Simulation summary

Compound  System  Theory  Remark  Average distance from Ca to its bonded neighbors [Å]  Shortest nearest-neighbour bond length at Ca sites [Å]  Effective CN of Ca atoms  Largest Ca displacement magnitude u_max from ideal positions [Å]  Average distance from Zn to its bonded neighbors [Å]  Shortest nearest-neighbour bond length at Zn sites [Å]
Zn-substituted rocksalt CaO (4 Zn_Ca per 16-f.u. cell)  single SQS, zero stress, space group P1  r²SCAN+rVV10  not checked against measurements; functionals give different space groups  2.348  2.292  6  0.10  2.222  2.075